Calculated properties

Within r2SCAN+rVV10, trigonal CsCuFI (space group P3m1) is found to have an electron mass m* in the basal (ab) plane of 0.20 mₑ and a c-axis electron effective mass of 0.75 mₑ.

monoclinic AgP2 (space group C2/m) was studied in r²SCAN, where its absorptive part of the interband relative permittivity at 0.5 eV equals 0.00, its absorptive part of the interband relative permittivity at 0.75 eV equals 0.00, its absorptive part of the interband relative permittivity at 1 eV equals 0.37, its absorptive part of the interband relative permittivity at 1.25 eV equals 2.3, its absorptive part of the interband relative permittivity at 1.5 eV equals 7.6 and its absorptive part of the interband relative permittivity at 2 eV equals 16.